DFT results

α-cristobalite SiO$_{2}$(101) terminated by 4.9 non-geminal single silanol groups per nm², reaction O-SiMe3* + AlCl3 → O-AlCl2* + SiMe3Cl (inhibitor's displacement; following O-H* + SiMe3(NMe2) → O-SiMe3* + HNMe2; the grafted Si is bonded to one O of the surface), 1.63 nm² supercell by r²SCAN+rVV10 (remark: other bonds change too) -> d(Al-O) of the new bond, product 1.93 Å